| compound | space group | case | functional | theoretical bandgap energy [eV] |
|---|---|---|---|---|
| tetragonal V-Au compound V4Au | I4/m, no. 87 | - | PBEsol+DMFT | 0.00 |
| DyV2O6 | P-31m | - | r2SCAN | 0.00 |
| rhombohedral Ga-Al-Bi compound GaAlBi2 | R3m, no. 160 | - | vdW-DF3-opt1 | 0.00 |
| monoclinic Pb5SeTe4 | C2/m, no. 12 | biaxial ε_∥ = +3%, (010) plane | HSE06 | 0.90 |
| In2AlN3 | P-3m1 | +2.4% biaxial strain in the (0001) plane | HSE06 | 1.84 |
| tetragonal LiSr2AsO | P4/mmm, no. 123 | - | HSE06 | 0.54 |
| BeHg2Zn2Se5 | I-4m2 | +2.4% uniaxial strain along [100], other dimensions held | rev-vdW-DF2 | 0.21 |
| trigonal Ga2AlPN2 | P3m1, no. 156 | - | WC | 0.00 |
| monoclinic AuAlSe2O8 | C2/m, no. 12 | - | HSE06 | 3.22 |
| orthorhombic magnesium zinc yttrium silicide (MgZn3Y2Si4) | Fmmm, no. 69 | - | HSE12 | 0.00 |
| trigonal HfPtSSe3 | P3m1, no. 156 | - | HSE06+D3(BJ) | 0.87 |
| orthorhombic indium telluride (In2Te) | Cmcm, no. 63 | - | HSE06 | 0.00 |